Calculated properties

Calculations on PuNbO6 (space group R-3) with DFT (r2SCAN) yield a spacing between the uppermost valence band and the next one of like spin of 0.02 eV.

With r²SCAN+U, we obtain for Sr2Ni(BO3)2 (space group C2/m) a spacing between the uppermost valence band and the next one of like spin of 0.01 eV.

With DFT (r2SCAN), we obtain for Na2Eu(CO3)F3 (space group Pbca) a spacing between the uppermost valence band and the next one of like spin of 0.00 eV and an energy distance to the opposite-spin VBM of 0.19 eV.

Calculations on Ba2CoO4 (space group P2_1/c) with r²SCAN+U yield a spacing between the uppermost valence band and the next one of like spin of 0.00 eV.

With r²SCAN+U, we obtain for Y2CoTiO6 (space group P2_1/c) a spacing between the uppermost valence band and the next one of like spin of 0.00 eV.

Calculations on BaCe2MnN4 (space group Cmcm) with DFT (r2SCAN) yield a spacing between the uppermost valence band and the next one of like spin of 0.00 eV.

Calculations on SrIrO4 (space group Cmc2_1) with DFT (r2SCAN) yield a spacing between the uppermost valence band and the next one of like spin of 0.00 eV.

With DFT (r2SCAN), we obtain for Er3BeCrS7 (space group P6_3) a spacing between the uppermost valence band and the next one of like spin of 0.00 eV.

With DFT (r2SCAN), we obtain for K3CaV2O8 (space group C2/m) a spacing between the uppermost valence band and the next one of like spin of 0.00 eV.

Calculations on Ba2VOF6 (space group Cc) with r²SCAN+U yield a spacing between the uppermost valence band and the next one of like spin of 0.00 eV and an energy distance to the opposite-spin VBM of 1.92 eV.

With DFT (r2SCAN), we obtain for In2NpSbO8 (space group Cmmm) a spacing between the uppermost valence band and the next one of like spin of 0.47 eV.

With DFT (r2SCAN), we obtain for Gd2O2(CN2) (space group P63/mmc) a spacing between the uppermost valence band and the next one of like spin of 0.00 eV.

Calculations on Y3IrO7 (space group Cmcm) with DFT (r2SCAN) yield a spacing between the uppermost valence band and the next one of like spin of 0.00 eV.

With r²SCAN+U, we obtain for Pb2CeFeO6 (space group R3) a spacing between the uppermost valence band and the next one of like spin of 0.29 eV.

Calculations on Ba3Cu2O4F2 (space group I4/mmm) with DFT (r2SCAN) yield a spacing between the uppermost valence band and the next one of like spin of 0.00 eV.

With r²SCAN+U, we obtain for graftonite iron(II) phosphate a spacing between the uppermost valence band and the next one of like spin of 0.00 eV and an energy distance to the opposite-spin VBM of 0.06 eV.